Simulation summary

Nb in place of one Ru atom 3.0 Å below the Ru(10-10) surface
functional: RPBE on rescaled rev-vdW-DF2 geometries
remark: the same calculation in rev-vdW-DF2 missed its lab check on pure metals
E_sub (Nb replacing Ru, solid Nb and Ru as references): -0.84 eV
segregation energy relative to the equivalent site 4.6 Å below the surface (negative if this site is favored): -0.24 eV

single nickel solute atom on a substitutional site 4.6 Å below the (100) surface of molybdenum
functional: RPBE on rescaled rev-vdW-DF2 geometries
remark: the same calculation in rev-vdW-DF2 missed its lab check on pure metals; run without spin, though it may be magnetic
energy change on replacing one Mo with Ni (solid Mo and ferromagnetic solid Ni reservoirs): 0.87 eV

single I-for-Si substitution in the top atomic plane of the Mo/Si-terminated tetragonal MoSi2(110) slab, I moves off-site on relaxation
functional: BEEF-vdW on rescaled rev-vdW-DF2 geometries
remark: the same calculation in rev-vdW-DF2 missed its lab check on pure metals
substitution energy of I for Si (I referenced to gas-phase HI minus ½ H2, Si to solid Si): -0.84 eV
segregation energy relative to the equivalent site 4.5 Å below the surface (negative if this site is favored): -5.62 eV

Al-terminated NiAl(100) surface with one Al atom at 5.7 Å depth replaced by Sn
functional: r²SCAN+rVV10 on rescaled rev-vdW-DF2 geometries
remark: the same calculation in rev-vdW-DF2 missed its lab check on pure metals; the clean slab may be magnetic
E_sub (Sn replacing Al, solid α-Sn and solid Al references): 1.80 eV

W substituting for one Ti atom at a depth of 5.1 Å in Si/Ti-terminated TiSi(210), setting with a > c > b
functional: rev-vdW-DF2
remark: this method missed its lab check on pure metals
E_sub (W replacing Ti, solid W and Ti as references): 1.39 eV

Si/Ti-terminated C54-TiSi2(131) with one Si atom 0.5 Å below the surface replaced by Ta, a < b < c setting
functional: BEEF-vdW on rescaled rev-vdW-DF2 geometries
remark: the same calculation in rev-vdW-DF2 missed its lab check on pure metals
E_sub (Ta replacing Si, solid Ta and Si as references): 0.56 eV
segregation energy relative to the equivalent site 4.6 Å below the surface (negative if this site is favored): -1.01 eV

single sulfur solute atom on a substitutional site 4.5 Å below the (0001) surface of titanium
functional: rev-vdW-DF2
remark: this method missed its lab check on pure metals; magnetic, but relaxed without spin
E_sub (S from H2S(g) − H2(g), Ti to Ti(s)): -1.59 eV